DFT results

At the r2SCAN on HSE06 geometries level, Ga on Sn's site next to Ga on Sn's site in rutile SnO2 (P42/mnm) (charge -1, spin 1/2, about Cs symmetry, nucleus: Sn with 6 O at 2.05 to 2.10 Å, 3.64 Å from the atom with the most spin) (remark: the isotropic part lacks core polarization) shows an isotropic ¹¹⁹Sn hyperfine coupling constant A_iso of 19.4 MHz and an anisotropic part (A∥ − a)/2 of the ¹¹⁹Sn hyperfine interaction of -0.46 MHz.